{"formula": "amorphous HfO2 with 6.7 OH per nm²", "case": "reaction C6H4N3* + H* → benzotriazole at a full inhibitor layer of benzotriazole (bound by benzotriazole + OH* → C6H4N3* + H2O; 4.2 per nm²), 1.19 nm² cell", "xc": "rev-vdW-DF2//r2SCAN+rVV10", "remark": "r2SCAN+rVV10 missed its lab check on layers' densities and losses; one patch of a glass that a learned potential made", "activation barrier [eV]": 0.34, "reaction energy to the adsorbed products [eV]": 0.10, "reaction energy to the separated products [eV]": 1.15, "gaseous product desorption energy [eV]": 1.05}